Calculated properties

crystal; system; functional; remark; result
amorphous SiO2 with 4.1 OH per nm²; "reaction O-[C4H12NSi]* + HfCpCl3 → O-Hf(C5H5)Cl2* + [C4H12NSi]Cl (HfCpCl3 = trichloro(cyclopentadienyl)hafnium) at a full inhibitor layer of bis(dimethylamino)dimethylsilane (bound by SiMe2(NMe2)2 + H* → SiC4H12N* + C2H7N; 2.1 per nm²), less one molecule per cell,, 1.45 nm² cell"; optB88-vdW//r2SCAN+rVV10; "not checked against measurements; one patch of a glass that a learned potential made; the reference layer relaxed to a lower form; the slab has a lower form"; "E_TS − E(separated reactants) 0.82 eV; E_a from the adsorbed state 1.76 eV; reaction energy from the separated reactants to the adsorbed products -0.19 eV; reaction energy from the separated reactants to the separated products 0.30 eV"
pristine W(110); "reaction [C4H10N]* + MoCl5 → Cl* + [C4H10N]MoCl4 at a full inhibitor layer of butylamine (bound by BuNH2 → C4H10N* + ½ H2; 6.1 per nm²), in-plane cell area 1.48 nm²"; rev-vdW-DF2//r2SCAN+rVV10; "not checked against measurements; the top may be a constrained point on the way into the layer"; E_TS − E(separated reactants) 0.67 eV
amorphous Al₂O₃ with 7.2 OH/nm²; "reaction MoCl5 → MoCl4* + Cl* at a full inhibitor layer of aniline (bound by aniline + OH* → C6H6N* + H2O; 4.5 per nm²), in-plane cell area 1.11 nm²"; r2SCAN+rVV10; "not checked against measurements; a structure isn't fully relaxed; from a constrained structure, not a true saddle; one patch of a glass that a learned potential made; the slab has a lower form"; "E_TS − E(separated reactants) 2.88 eV; E_a from the adsorbed state 3.52 eV; ΔE‡ shift of the TS level by the inhibitor (inhibited − uninhibited, best site on each) 4.64 eV"
non-crystalline Si₃N₄ with 4.3 surface NH₂ and 4.3 surface NH per square nanometer; "reaction N-H* + Ru(EtCp)2 → N-Ru(EtCp)* + EtCpH (Ru(EtCp)2 = bis(ethylcyclopentadienyl)ruthenium) at a full inhibitor layer of CF3COOH (bound by CF3COOH + NH2* → C2O2F3* + NH3; 3.4 per nm²), less one molecule per cell,, in-plane cell area 1.16 nm²"; rev-vdW-DF2//r2SCAN+rVV10; "not checked against measurements; its edge-sharing tetrahedra may be unusually reactive; one patch of a glass that a learned potential made; the slab has a lower form"; "E_TS − E(separated reactants) 2.22 eV; E_a from the adsorbed state 2.96 eV; ΔE‡ shift of the TS level by the inhibitor (inhibited − uninhibited, best site on each) 0.59 eV; reaction energy from the separated reactants to the adsorbed products 1.54 eV; reaction energy from the separated reactants to the separated products 2.46 eV"
pristine Ru(0001); "reaction HfI4 → HfI3* + I* at a full inhibitor layer of butanal (bound by butanal → C4H7O* + ½ H2; 3.8 per nm²), less one molecule per cell,, in-plane cell area 1.57 nm²"; rev-vdW-DF2//r2SCAN+rVV10; "not checked against measurements; from a constrained structure, not a true saddle; the inhibitors move aside, over an unknown barrier"; "E_TS − E(separated reactants) -3.55 eV; ΔE‡ shift of the TS level by the inhibitor (inhibited − uninhibited, best site on each) 1.39 eV"
amorphous Ta₂O₅ with 4.7 OH/nm²; "reaction O-H* + MoO2Cl2 → O-MoO2Cl* + HCl at a full inhibitor layer of bis(dimethylamino)dimethylsilane (bound by SiMe2(NMe2)2 + H* → SiC4H12N* + C2H7N; 3.1 per nm²), in-plane cell area 1.27 nm²"; optB88-vdW//r2SCAN+rVV10; "not checked against measurements; an unconfirmed saddle; one patch of a glass that a learned potential made; the slab has a lower form"; "E_TS − E(separated reactants) 0.53 eV; E_a from the adsorbed state 1.45 eV; ΔE‡ shift of the TS level by the inhibitor (inhibited − uninhibited, best site on each) 1.78 eV"
non-crystalline silicon oxycarbide containing 9 atom % C but no H (simulation cell Si₄₂C₁₀O₆₄); reaction Si-C + NH3 → Si-NH2 + H-C of one molecule with one Si-C bond, scission of one typical 1.89 Å bond, first shell of attacked Si: 2 O + 2 C, of departing C: 4 Si, Si–C–Si angles involving this bond 84°, 103° and 112°; r2SCAN on r2SCAN+rVV10 geometries; "barely checked against measurements; the glass is a bond-switching model; probably about 0.2 eV too low, to judge by coupled cluster on molecules"; barrier height ΔE‡ relative to the infinitely separated molecule and glass 3.77 eV
amorphous HfO₂ with 6.7 OH/nm²; "reaction Hf(NMe2)4 → HfC8H24N4(H)* (in which the surface's O-H bond parts, with what it took from the surface in brackets; Hf(NMe2)4 = tetrakis(dimethylamido)hafnium) at a full inhibitor layer of hexanethiol (bound by HexSH + OH* → C6H13S* + H2O; 4.2 per nm²), in-plane cell area 1.19 nm²"; optB88-vdW//r2SCAN+rVV10; "not checked against measurements; one patch of a glass that a learned potential made"; "E_TS − E(separated reactants) 0.88 eV; E_a from the adsorbed state 1.90 eV; ΔE‡ shift of the TS level by the inhibitor (inhibited − uninhibited, best site on each) 3.16 eV"
SiBCN (amorphous, 8 at% H, model formula Si₂₈B₂₄N₅₄C₈H₁₀); reaction Si-C + NH3 → Si-NH2 + H-C of one molecule with one Si-C bond, at one 1.77 Å bond picked for a low transition state and for a low product, with the attacked Si bonded to 2 N and 1 C, and the leaving C to 1 B and 2 Si at angles of 110° and 117° to the bond; PBE0-D3(BJ) on r2SCAN+rVV10 geometries; "barely checked against measurements; the glass is a bond-switching model; this glass's gap and easiest reactions may be those of defects; probably about 0.2 eV too low, to judge by coupled cluster on molecules; the attacked bond doesn't fully break"; "barrier height ΔE‡ relative to the infinitely separated molecule and glass -0.50 eV; E_TS − E(lowest state of the molecule beside the bond) 1.43 eV"
BPSG (Si₂₈B₆P₄O₇₅ model, Si:B:P = 14:3:2); reaction Si-O + HF → Si-F + H-O of one molecule with one Si-O bond, at one 1.61 Å bond selected for low product energy, attacked Si coordinated by 4 O, leaving O by 1 B and 1 Si, Si–O–B angle 130°; r2SCAN on r2SCAN+rVV10 geometries; "barely checked against measurements; the glass is a bond-switching model; probably about 0.2 eV too low, to judge by coupled cluster on molecules"; "barrier height ΔE‡ relative to the infinitely separated molecule and glass 1.26 eV; E_TS − E(lowest state of the molecule beside the bond) 1.44 eV"
amorphous organosilicate dielectric (SiCOH) averaging 0.67 methyl groups per silicon atom (simulated as Si₂₇C₁₈O₄₅H₅₄); reaction Si-CH3 + H2S → Si-SH + CH4 of one molecule with one Si-CH3 bond, scission of one 1.84 Å bond chosen for its low-lying transition state, with 3 O and 1 C around the attacked silicon and 3 H and 1 Si around the leaving carbon, whose other bonds lie 109°, 112° and 112° from it; r2SCAN+rVV10; "barely checked against measurements; the glass is a bond-switching model; probably about 0.2 eV too low, to judge by coupled cluster on molecules"; "barrier height ΔE‡ relative to the infinitely separated molecule and glass 2.02 eV; E_TS − E(lowest state of the molecule beside the bond) 2.28 eV"
amorphous Si2N2O; reaction Si-N + HBr → Si-Br + H-N of one molecule with one Si-N bond, at one 1.72 Å bond picked for a low transition state, with the attacked Si bonded to 1 O and 3 N, and the leaving N to 3 Si at angles of 87° and 122° to the bond; r2SCAN+rVV10; "barely checked against measurements; a learned potential made the glass; probably about 0.2 eV too low, to judge by coupled cluster on molecules; the highest of 2 saddles; the attacked bond doesn't fully break"; "barrier height ΔE‡ relative to the infinitely separated molecule and glass 0.63 eV; E_TS − E(lowest state of the molecule beside the bond) 0.21 eV"
amorphous TiO2 with 4.1 OH per nm²; "reaction Ru(tmm)(CO)3 → Ru(tmm)(CO)2* + CO (Ru(tmm)(CO)3 = tricarbonyl(trimethylenemethane)ruthenium) at a full inhibitor layer of trimethoxy(propyl)silane (bound by Si(nPr)(OMe)3 + H* → SiC5H13O2* + CH4O; 2.0 per nm²), 1.46 nm² cell"; optB88-vdW//r2SCAN+rVV10; "not checked against measurements; one patch of a glass that a learned potential made"; "E_TS − E(separated reactants) 0.93 eV; E_a from the adsorbed state 1.80 eV; ΔE‡ shift of the TS level by the inhibitor (inhibited − uninhibited, best site on each) 0.20 eV; reaction energy from the separated reactants to the adsorbed products 0.48 eV; reaction energy from the separated reactants to the separated products 0.81 eV"
pristine Cu(111); "reaction [C4H9S]* + MoCl5 → Cl* + [C4H9S]MoCl4 at a full inhibitor layer of butanethiol (bound by BuSH → C4H9S* + ½ H2; 6.1 per nm²), less one molecule per cell,, in-plane cell area 1.48 nm²"; r2SCAN+rVV10; "not checked against measurements; the top may be a constrained point on the way into the layer"; E_TS − E(separated reactants) -1.52 eV
pristine Co(0001); "reaction CoCp2 → C10H9Co* + H* (by C-H scission; CoCp2 = bis(cyclopentadienyl)cobalt), in-plane cell area 0.84 nm²"; rev-vdW-DF2//r2SCAN+rVV10; r2SCAN+rVV10 missed its lab check on barriers; E_TS − E(separated reactants) -1.05 eV
vitreous SrTiO₃; reaction Ti-O + H2O → Ti-OH + H-O of one molecule with one Ti-O bond, for one 1.78 Å bond taken as typical, with O (coordinated to 1 Ti and 3 Sr, at 99°, 108° and 133° to the bond) displaced from the attacked Ti (4-fold coordinated by O); r2SCAN+rVV10; "barely checked against measurements; a learned potential made the glass; other bonds change too; probably about 0.2 eV too low, to judge by coupled cluster on molecules; the search is unsure in glasses with a metal; the attacked bond doesn't fully break"; barrier height ΔE‡ relative to the infinitely separated molecule and glass 0.49 eV
amorphous InGaZnO₄ with 6.9 OH/nm²; "reaction O-TaCl4* + H2O → O-TaCl3(OH)* + HCl (co-reactant's ligand exchange; following O-H* + TaCl5 → O-TaCl4* + HCl; the grafted Ta is bonded to one O and one OH of the surface), in-plane supercell area 1.16 nm²"; rev-vdW-DF2//r2SCAN+rVV10; "r2SCAN+rVV10 missed its lab check on barriers; a higher saddle may lie on the way; one patch of a glass that a learned potential made"; "saddle-point energy relative to the separated reactants 0.15 eV; ΔE‡_rev (referenced to an intermediate) 0.46 eV"
amorphous SiOₓ with x = 1.75 (modelled as Si40O70); reaction Si-O + NH3 → Si-NH2 + H-O of one molecule with one Si-O bond, at one 1.63 Å bond picked as typical, with the attacked Si bonded to 3 O and 1 Si, and the leaving O to 2 Si at an angle of 147° to the bond; r2SCAN+rVV10; "barely checked against measurements; the glass is a bond-switching model; probably about 0.2 eV too low, to judge by coupled cluster on molecules; the attacked bond doesn't fully break"; barrier height ΔE‡ relative to the infinitely separated molecule and glass 1.90 eV
hydroxylated (-111) surface of monoclinic ZrO₂, with 4.5 bridging OH groups per nm²; "reaction Ru(tmm)(CO)3 → Ru(tmm)(CO)2* + CO (Ru(tmm)(CO)3 = tricarbonyl(trimethylenemethane)ruthenium) at a full inhibitor layer of (dimethylamino)trimethylsilane (bound by SiMe3(NMe2) + H* → SiC3H9* + C2H7N; 3.0 per nm²), less one molecule per cell,, in-plane cell area 1.33 nm²"; rev-vdW-DF2//r2SCAN+rVV10; "not checked against measurements; an unconfirmed saddle"; "E_TS − E(separated reactants) 1.30 eV; E_a from the adsorbed state 1.97 eV; ΔE‡ shift of the TS level by the inhibitor (inhibited − uninhibited, best site on each) 0.37 eV"
hydrogenated a-SiC containing 42 atom % H (Si₄₀C₄₄H₆₀ supercell); reaction Si-CH3 + NH3 → Si-NH2 + CH4 of one molecule with one Si-CH3 bond, at one 1.86 Å bond picked for a low product, with the attacked Si bonded to 4 C, and the leaving C to 3 H and 1 Si at angles of 107°, 113° and 114° to the bond; rev-vdW-DF2 on r2SCAN+rVV10 geometries; "barely checked against measurements; the glass is a bond-switching model; probably about 0.2 eV too low, to judge by coupled cluster on molecules"; "barrier height ΔE‡ relative to the infinitely separated molecule and glass 2.86 eV; E_TS − E(lowest state of the molecule beside the bond) 2.32 eV"
clean C54-TiSi₂(001) surface; "reaction Ru(acac)2(CO)2 → Ru(acac)2(CO)* + CO* (with further changes of bonds; Ru(acac)2(CO)2 = bis(acetylacetonato)dicarbonylruthenium), in-plane cell area 1.57 nm²"; RPBE//r2SCAN+rVV10; "r2SCAN+rVV10 missed its lab check on barriers; a lower path may exist; the slab has a lower form"; E_TS − E(separated reactants) 0.94 eV
clean TiN(100) surface; "reaction Ru(EtCp)(dmpd) → Ru(EtCp)* + dmpd* (Ru(EtCp)(dmpd) = (2,4-dimethylpentadienyl)(ethylcyclopentadienyl)ruthenium) at a full inhibitor layer of acetic acid (bound by AcOH → C2H3O2* + ½ H2; 5.6 per nm²), in-plane cell area 1.78 nm²"; rev-vdW-DF2//r2SCAN+rVV10; "not checked against measurements; from a constrained structure, not a true saddle"; "E_TS − E(separated reactants) 7.02 eV; ΔE‡ shift of the TS level by the inhibitor (inhibited − uninhibited, best site on each) 6.65 eV"
hydrogenated amorphous silicon carbonitride (SiCN:H) with 39% H (modelled as Si36N22C28H54); reaction Si-N + HCl → Si-Cl + H-N of one molecule with one Si-N bond, mean over 3 typical bonds; r2SCAN on r2SCAN+rVV10 geometries; "barely checked against measurements; the glass is a bond-switching model; probably about 0.2 eV too low, to judge by coupled cluster on molecules; many such bonds gave no path; at some sites a higher saddle may lie on the way"; barrier height ΔE‡ relative to the infinitely separated molecule and glass 0.88 eV